formula & space group & theory & remark & energy difference ΔE with respect to the P31m ordered configuration [meV/atom] \\
\hline
CNTa4 & P-3 & PBE & doubtful: it includes the strain energy of another functional's geometry & -5.679 \\